compound	symmetry	case	theory	remark	result	measured
cubic Cu₃Si	Pm3̄m, cubic	(111) slab, 10.4 Å thick	WC	-	work function φ 4.86 eV	-
cubic AuCu	Pm3̄m, cubic	(110) slab, 4.3 Å thick	r²SCAN	-	surface energy γ 1.15 J/m²	-
orthorhombic BaMgY₂O₅	Immm, orthorhombic	(100) slab, 7.5 Å thick	LDA	doubtful: it includes the strain energy of another functional's geometry	surface energy γ 1.35 J/m²	-
trigonal LaAuAs	P3m1, trigonal	(112̄0) slab, 4.4 Å thick	HSE06	-	work function φ 3.99 eV	-
tetragonal ZrPdAl₅	P4/mmm, tetragonal	Zn_Al (11-fold site), 1-in-20 replacement	vdW-DF-cx	doubtful: it includes the strain energy of another functional's geometry	ΔE_sub -0.03 eV	-
YB4	P4/mbm	N substituting for B (site 1 of 3), 1 in 32	HSE06	-	ΔE_sub 2.89 eV	-
Ga5PAs3Sb	Cm	(010) surface, 8.1 Å film	HISS+SOC	-	ionization energy 5.55 eV	-
CrTiVSe4	P1	-	r²SCAN+rVV10	-	density of states within about 0.4 eV of the Fermi energy 0.403 states/eV per atom; near-E_F spin polarization 77.85 %; max. atomic spin moment m_s 3.232 μ_B	-
hexagonal ScCr₆Ge₆	P6/mmm, hexagonal	(101̄1) slab, 7.6 Å thick	LDA	doubtful: the cells may be in different spin or electronic states, so their differences needn't come from the stated change	density of states within about 0.2 eV of the Fermi energy 0.805 states/eV per atom	-
rhombohedral Ti₈Ta₆Al	R3̄, rhombohedral	-	PET-MAD-S 1.6 (machine-learned potential)	-	G_Hill 41.59 GPa; isotropic Young's modulus in the Voigt–Reuss–Hill (VRH) scheme 112.6 GPa; single-crystal elastic constant C11 196.4 GPa; single-crystal elastic constant C12 109.0 GPa; single-crystal elastic constant C13 86.41 GPa; single-crystal elastic constant C33 200.8 GPa	-
rhombohedral Ga₃Al₅P₈	R3m, rhombohedral	Pb_Ga (site 1 of 3), 1-in-9 replacement	HSE06	doubtful	net spin magnetic moment per cell 1 μ_B	-
tetragonal Cu₃Sn	I4/mmm, tetragonal	V_Cu× (site 1 of 2), 32 atoms/cell	SOGGA	-	density of states within about 0.4 eV of the Fermi energy 0.270 states/eV per atom	-
tetragonal Sc₄MoAl₃	I4/mmm, tetragonal	V_Al× (8-fold site), 32 atoms/cell	HSE06	-	density of states within about 0.4 eV of the Fermi energy 0.413 states/eV per atom	-
HfPtZn	Cmcm	(100) surface, 4.3 Å film	SG4	-	work function φ 4.39 eV	-
trigonal Ta₂Nb₂CN	P3m1, trigonal	(112̄0) slab, 4.7 Å thick	PET-MAD-S 1.6 (machine-learned potential)	-	surface energy γ 3.17 J/m²	-
trigonal Ti₃TaSn₂	P3̄m1, trigonal	-	SevenNet-l3i5 (machine-learned potential)	-	atomic volume 18.5 A^3/atom	-
HfAg	P4/nmm	(001) surface, 13.1 Å film	r²SCAN+SOC	-	density of states within about 0.2 eV of the Fermi energy 0.848 states/eV per atom	-
orthorhombic CrSi₂	Fddd, orthorhombic	-	r²SCAN	-	a-axis length 4.350 Å; cell length b 7.592 Å; c-axis lattice parameter 8.413 Å; density 5.173 g/cm³; average nearest-neighbour interatomic distance 2.449 Å; shortest nearest-neighbor distance 2.449 Å	CrSi2 (C40, P6222): density 4910 kg/m³
orthorhombic CdZn₂S₃	Cmc2₁, orthorhombic	-	MS1	-	ΔE_f -0.74 eV per atom	-
Mn2CoB2	Cmmm	-	WC	doubtful: it includes the strain energy of another functional's geometry	ΔE_f -0.40 eV per atom	-
CoPt	P-3m1	(10-10) surface, 9.2 Å film	BEEF-vdW	doubtful: the cells may differ in a second way, such as a distortion that only some of them made, so their differences needn't come from the stated change	magnetic moment 1.08 μB/atom	-
SrZn2InGa	Imm2	(100) surface, 8.7 Å film	r²SCAN	-	surface energy γ 0.90 J/m²	-
tetragonal Sr₂CaPd₄Sb₃	P4̄m2, tetragonal	V_Pd× (site 2 of 3), 30 atoms/cell	HSE06	-	density of states within about 0.4 eV of the Fermi energy 0.348 states/eV per atom	-
orthorhombic Co₃Pt₃Ni₂	Immm, orthorhombic	-	EAM (force field)	-	K_0 210 GPa	-